Computed values

Task: estimate the MACE-MPA-0 (machine-learned potential) result for PbTiO2S [Pmm2] (at 3 GPa) (remark: doubtful: it relaxed to a cell whose proportions differ from the given one's by over 8%).
Answer: mean atomic volume 16.4 A^3/atom

Task: estimate the PBEsol result for hexagonal intermetallic AgAu$_{4}$Pd [P-6m2, No. 187] (under 9 GPa).
Answer: mean atomic volume 16.2 A^3/atom